Simulation summary

With DD-r2SCANH with spin-orbit coupling, we obtain for SnSi4O(AsO4)6 (R-3, no. 148) an excess of the least direct gap over the band gap by DD-r2SCANH of 0.00 eV.
Calculations on Cu2GeI4 (C2/m, no. 12) with DD-r2SCANH with spin-orbit coupling yield an excess of the least direct gap over the band gap by DD-r2SCANH of 0.00 eV.
With DD-r2SCANH with spin-orbit coupling, we obtain for Ba2P2O7 (barium pyrophosphate) (C2/c, no. 15) an excess of the least direct gap over the band gap by DD-r2SCANH of 0.09 eV.
With DD-r2SCANH with spin-orbit coupling, we obtain for BaY2Si3O10 (P21/m) an excess of the least direct gap over the band gap by DD-r2SCANH of 0.00 eV.
Calculations on β-lead(II) oxide (Pbcm, no. 57) with DD-r2SCANH with spin-orbit coupling yield an excess of the least direct gap over the band gap by DD-r2SCANH of 0.19 eV.
With DD-r2SCANH with spin-orbit coupling, we obtain for TiOBr2 (titanyl bromide) (C2, no. 5) an excess of the least direct gap over the band gap by DD-r2SCANH of 0.00 eV.
With DD-r2SCANH with spin-orbit coupling, we obtain for KCuTe (P63/mmc, no. 194) an excess of the least direct gap over the band gap by DD-r2SCANH of 0.00 eV.
With DD-r2SCANH, we obtain for BOF (boron oxyfluoride) (Pmn21, no. 31) an excess of the least direct gap over the band gap by DD-r2SCANH of 0.00 eV.
Calculations on PaON (P4/nmm, no. 129) with DD-r2SCANH with spin-orbit coupling yield an excess of the least direct gap over the band gap by DD-r2SCANH of 0.19 eV.
With DD-r2SCANH with spin-orbit coupling, we obtain for CuGaCl4 (P-42c, no. 112) an excess of the least direct gap over the band gap by DD-r2SCANH of 0.01 eV.
With DD-r2SCANH with spin-orbit coupling, we obtain for LuScO2Cl2 (P2/m, no. 10) an excess of the least direct gap over the band gap by DD-r2SCANH of 0.27 eV.
Calculations on Pb2CdI6 (P-31m, no. 162) with DD-r2SCANH with spin-orbit coupling yield an excess of the least direct gap over the band gap by DD-r2SCANH of 0.00 eV.